Simulation summary

## a-ZrO2 with a crystalline PdW metal gate, interfacial oxygen 2 nm⁻²
r2SCAN results
remark: a learned potential made the glass; this method failed its lab check
effective work function: 4.298 eV